| crystal | space group | system | method | remark | effective mass of electrons [mₑ] | expt. |
|---|---|---|---|---|---|---|
| SnS | - | sheet | PBEsol | doubtful | 0.15 | - |
| ordered YSc0.5In1.5N3 | C2, No. 5 | +2.4% strain applied along the [001] axis | PBEsol | - | 0.17 | - |
| YIn2GaO6 (yttrium indium gallium oxide) | R3, No. 146 | - | PBEsol | - | 0.25 | - |
| MnZnTi2O6 (manganese zinc titanium oxide) | R3, No. 146 | - | PBE | doubtful | 2.16 | - |
| ordered Si0.5Ge0.5 | Imm2, No. 44 | - | PW91 | - | 0.26 | - |
| willemite-II silicon nitride | I-43d, No. 220 | sheared by +2.25% between the [001] and [110] axes | PBE | doubtful | 0.75 | Si3N4 (amorphous): electron mass = 0.5 m_e (film, approximate value) |
| trigonal K1.5Na0.5SeO4 | - | +3% strain applied along the [1-100] axis | rVV10 | - | 0.52 | - |
| indium(III) fluoride | R-3c, No. 167 | - | PBE+D3(BJ) | - | 0.50 | - |
| AlGe2TaO6 | Fm-3m | at 2.5 GPa | PBEsol | - | 0.27 | - |
| GaBP2 | P-4m2, No. 115 | - | r2SCAN | - | 0.25 | - |
| Mg3Al3InSc2O12 | Cm, No. 8 | (001) plane strained biaxially by +1% | r2SCAN | - | 0.43 | - |
| HfSi3O8 | P3, No. 143 | under 1.5 GPa | LAK | - | 0.60 | - |
| ordered Cu3Ta0.5Nb0.5Se4 | P-42m, No. 111 | - | PBEsol | doubtful | 1.08 | - |
| ordered Sn0.25Ge0.25Si0.5O2 | Cmm2, No. 35 | - | PBEsol | - | 0.31 | - |
| ordered Ta0.5Nb0.5VO5 | Amm2, No. 38 | (001) plane strained biaxially by +1% | LDA+U | doubtful | 1.12 | - |
| manganese dioxide | P42nm, No. 102 | - | PBE | - | 1.29 | - |
| ordered Si2.5Ge0.5N4 | Pm, No. 6 | (001) plane strained biaxially by -3% | r2SCAN | - | 0.92 | - |
| ilmenite nickel(II) titanate | R-3, No. 148 | +2.4% strain applied along the [1-100] axis | PBE | doubtful | 2.55 | - |
| PbGeCl4 | R-3m | - | PBE | - | 0.50 | - |
| Ge2SnTiO6 | P4/mmm | - | PBE | - | 0.29 | - |
| KNbSe3 (potassium niobium selenide) | R3m, No. 160 | - | rSCAN | - | 0.45 | - |
| Ge8SSe7 | Cm | - | rev-vdW-DF2 | - | 0.24 | - |
| ordered Mg0.2Zn0.8S0.8Se0.2 | R3m, No. 160 | +0.75% strain applied along the [1-100] axis | LDA | - | 0.16 | - |
| Hf3SnO8 (hafnium tin oxide) | P-4m2, No. 115 | under 6 GPa | PBE | - | 0.45 | - |